When Si on Ga's site next to a vacancy of In in InGaZnO4 in P2/m (with its cations ordered, on the In site with 6 O neighbours at a mean 2.19 Å, net spin 2 μB at charge +2 and 1 μB at charge +1) is calculated with HISS (remark: the same atoms are lower as another defect; such values missed their lab check), the full width at half maximum of the emission band at 0 K for electron capture at charge +2 is 0.53 eV.
We ran optB88-vdW//rev-vdW-DF2 on the step SiH4* + F* → SiH3* + HF* on Si-terminated Mo3Si(110) at a pre-existing F coverage of 17.7 per nm² (1.35 nm² of surface per periodic cell) (remark: the same calculation in rev-vdW-DF2 missed its lab check on clean surfaces' barriers; the surface itself rearranges; the layer rearranges into a higher form than its reference, and a lower one may exist; only an estimate, as no saddle converged; it binds differently on the clean surface) and found that its ΔΔE_TS (covered − clean, each vs. gas phase) is 3.10 eV.